layered hexagonal (held flat) AlN with Dy on 8.33% of the cation sites (stress-free, one quasi-random Al44Dy4N48 cell) was studied in r2SCAN+rVV10, where its average volume per cation equals 20.63 Å^3 and its c/a ratio equals 1.269.